{"compound": "chalcopyrite BeGeN2", "method": "r2SCAN", "hole effective mass (harmonic mean over directions) [m_0]": 0.525}
{"compound": "Pb2CdSe3", "space_group": "P-3m1", "system": "(10-10) surface, 10.9 Å film", "method": "mBEEF", "remark": "doubtful: it includes the strain energy of another functional's geometry", "γ_surf [J/m^2]": 0.30}
{"compound": "CsBiN", "space_group": "C2/m", "system": "C substituting for N, 1 in 8", "method": "r2SCAN", "substitution energy [eV]": -0.55}
{"compound": "Sc3Ga5N8", "space_group": "I-4m2", "method": "HSE06", "median optical transition energy [eV]": 7.783, "mixing enthalpy with respect to F-43m ScN and F-43m GaN [meV per atom]": 82.75}
{"compound": "Os2O2Br3Cl", "space_group": "No. 5", "method": "LDA", "E_form [eV per atom]": -1.07}
{"compound": "Hf2CuGa2 (100) surface", "space_group": "No. 127", "system": "6.3 Å thick", "method": "PBEsol", "remark": "doubtful", "DOS within ~0.2 eV of E_F [states/eV per atom]": 0.794}
{"compound": "La3Pd6Zn2Al (10-10) surface", "space_group": "No. 164", "system": "14.7 Å thick", "method": "PBEsol", "γ_surf [J/m^2]": 0.98}
{"compound": "CsCaCO3F", "space_group": "No. 189", "system": "Ge substituting for C (site 2 of 2), substitution level 1/6", "method": "r²SCAN+rVV10", "remark": "doubtful: it includes the strain energy of another functional's geometry", "substitution energy [eV]": 1.87}
{"compound": "Ca2Au4AgAl3", "space_group": "No. 21", "system": "Cu substituting for Au (site 2 of 3), substitution level 1/12", "method": "r2SCAN", "unit-cell edge length a [Å]": 6.213, "b lattice parameter [Å]": 6.065, "cell parameter along the c axis [Å]": 10.82, "avg. dopant–NN distance (4 neighbors) [Å]": 2.501, "relative change in volume per atom [%]": -1.051}
{"compound": "BeAg2I4", "space_group": "I-42m", "system": "(101) surface, 5.6 Å film", "method": "LDA", "remark": "doubtful: it includes the strain energy of another functional's geometry", "γ_surf [J/m^2]": 0.19}
{"compound": "MnPd4Al5 (110) surface", "space_group": "No. 123", "system": "8.5 Å thick", "method": "r2SCAN", "total magnetic moment per atom [μ_B/atom]": 0.34}
{"compound": "Co3Zn (11-20) surface", "space_group": "No. 166", "system": "7.5 Å thick", "method": "r2SCAN", "total magnetic moment per atom [μ_B/atom]": 1.34}
{"compound": "AgGaOS", "space_group": "P21/c", "system": "(110) surface, 9.2 Å film", "method": "PBEsol", "E_vac − E_CBM [eV]": 4.44}
{"compound": "La2Ni2Ga", "space_group": "P4/mbm", "system": "(100) surface, 3.6 Å film", "method": "PBEsol", "remark": "doubtful", "DOS within ~0.2 eV of E_F [states/eV per atom]": 0.758}
{"compound": "ScPdAg (100) surface", "space_group": "No. 107", "system": "8.5 Å thick", "method": "r2SCAN", "γ_surf [J/m^2]": 1.57}
{"compound": "W3MoS4Se2Te2", "space_group": "No. 156", "system": "neutral Mo-on-Se antisite (site 2 of 2), 36-atom supercell", "method": "r²SCAN+rVV10", "remark": "doubtful: the moment doesn't fit the electron count, so bands are partly filled on this k-mesh", "computed HOMO-LUMO gap [eV]": 0.000}
{"compound": "Sr2CaPt7Si2", "space_group": "C2/m", "method": "PBEsol", "DOS within ~0.4 eV of E_F [states/eV per atom]": 0.353}
{"compound": "Sc5SiSe4", "space_group": "No. 87", "method": "PET-OMAD-S (machine-learned potential)", "V/N [Å³ per atom]": 19.7}
{"compound": "gamma-InSe", "space_group": "R3m", "system": "Lu substituting for In (site 1 of 2), 1 in 14", "method": "r²SCAN+rVV10", "computed largest energy gap near the Fermi level [eV]": 0.948, "computed HOMO-LUMO gap [eV]": 0.948, "experiment": "undoped InSe (rhombohedral, R3m): band gap = 1.32 eV (indirect)"}
{"compound": "Mn2Pd6Ag (001) surface", "space_group": "No. 12", "system": "7.8 Å thick", "method": "r2SCAN", "remark": "not the ground state", "DOS within ~0.2 eV of E_F [states/eV per atom]": 0.577, "spin polarization around the Fermi energy [%]": -26.11, "maximum spin magnetic moment on a single atom [Bohr magnetons]": 4.337}
{"compound": "Rh2NiGe (110) surface", "space_group": "No. 225", "system": "8.3 Å thick", "method": "HISS", "remark": "doubtful: the run may have ended in a false, metastable or unconverged electronic or spin state", "work function φ [eV]": 4.73}
{"compound": "CaPdIn2", "space_group": "Cmcm", "method": "r²SCAN+SOC", "remark": "doubtful: it includes the strain energy of another functional's geometry", "E_form [eV per atom]": -0.72}
{"compound": "Cu2HgBr3I", "space_group": "P1", "system": "Te substituting for I, 1 in 5", "method": "r2SCAN", "unit-cell edge length a [Å]": 5.942, "b lattice parameter [Å]": 5.976, "cell parameter along the c axis [Å]": 6.983, "avg. dopant–NN distance (3 neighbors) [Å]": 2.537, "relative change in volume per atom [%]": -0.024}
{"compound": "Hf2C", "space_group": "R-3m", "method": "r2SCAN", "E_form [eV per atom]": -0.80}